Simulation summary

When Ca2RuAsO6 in C2/m is calculated with MACE-MPA-0 (machine-learned potential), the bulk modulus K is 156 GPa.

We ran DFT-r2SCAN on In2Al4As5P in P3m1 and found that its bulk modulus K is 71 GPa.